Calculated properties

compound; system; functional; remark; Gibbs energy of the reactant complex relative to the separated reactants (25 °C) [kJ/mol]; Gibbs energy of the first transition state relative to the separated reactants (Si-O forms, 25 °C) [kJ/mol]; Gibbs energy of the intermediate relative to the separated reactants (adduct, 25 °C) [kJ/mol]; Gibbs energy of the second transition state relative to the separated reactants (Si-H breaks and 2 H transfers, 25 °C) [kJ/mol]; Gibbs energy of the product complex relative to the separated reactants (25 °C) [kJ/mol]
the aqueous cleavage of the Si-H bond of Si(OSiH3)3-H (a cluster model of silicon's native oxide) by acid hydrolysis with H3O⁺; 3 further explicit waters, etchant at 1 mol/L, associative path; LC-ωPBE-D3(BJ)/SMD//B3LYP-D4; "this method missed its lab check; probably too high, as the hydronium must stay beside the bond"; 40.9; 100.0; 96.1; 140.8; -36.1